Computed values

1. clean Ir(111) surface, surface Ir atom (bonded to 9 Ir, and to Cl of the adsorbate; level with the adsorbate-free surface's top heavy atom; one of 5 alike) beside reacted WCl6 (split into Cl5W (on Ir) and Cl (on Ir)), coverage 0.98 per nm²: r2SCAN on r2SCAN+rVV10 geometries (remark: other products may be lower) Bader charge of Ir (ground state) 0.05 e, Bader charge of Ir (with the core hole, counting its charge) -0.10 e, range of the initial-state Ir 4f7/2 shifts over the like atoms (highest less lowest) 0.14 eV